Computed values

Task: estimate the PBEsol+DMFT result for barium cobalt silver carbide (Ba₂CoAgC) (space group P4/mmm, No. 123) (P = 3 GPa).
Answer: theoretical band gap 0.00 eV